Simulation summary

Formula & Symmetry & Theory & Shear modulus G [GPa] & Young's modulus (Y) [GPa] & Negative ratio of transverse to axial strain & Crystallographic density D_x [g/cc] & Bulk modulus −V(∂P/∂V) [GPa] & Ranganathan–Ostoja-Starzewski anisotropy index \\
\hline
SrCaMnF6 & P312, No. 149 & r2SCAN+U & 25.1 & 66.8 & 0.33 & 3.51 & 59.8 & 1.3 \\
MnMoS4 & P-6m2 & r2SCAN+rVV10 & 31.3 & 76.9 & 0.23 & 4.34 & 35.1 & 4.8 \\
Ba2YIn2Bi4 & C2/m & r2SCAN+rVV10 & 13.1 & 34.8 & 0.33 & 7.59 & 32.1 & 2.3 \\
LaMnSb2 & P4/nmm, No. 129 & r2SCAN+rVV10 & 41.5 & 103 & 0.24 & 6.89 & 65.6 & 0.15 \\
Ta6NbMo & Cmmm, No. 65 & r2SCAN & 60.6 & 165 & 0.37 & 14.9 & 205 & 0.02 \\
CuMg6CoO8 & P4/mmm, No. 123 & r2SCAN+U & 117 & 286 & 0.23 & 4.40 & 175 & 0.13 \\
LiFe(SeO3)2 & I-42d, No. 122 & r2SCAN+U & 24.8 & 63.0 & 0.27 & 3.68 & 44.5 & 1.6 \\
ZrTiIn2 & P4/mmm, No. 123 & r2SCAN & 59.2 & 147 & 0.25 & 7.41 & 96.3 & 0.48 \\
Sr2MgPt3Ga4 & P-4m2 & r2SCAN & 26.0 & 71.0 & 0.37 & 8.67 & 87.4 & 0.68 \\
Au7Sn & C2/m, No. 12 & r2SCAN & 12.6 & 36.7 & 0.45 & 17.1 & 133 & 0.68 \\
Sr2ScAlS5 & Cmc21, No. 36 & r2SCAN & 29.7 & 74.7 & 0.26 & 3.28 & 50.9 & 0.75 \\
ScSnMoO6 & P42nm, No. 102 & r2SCAN+U & 99.3 & 258 & 0.30 & 5.57 & 211 & 1.3 \\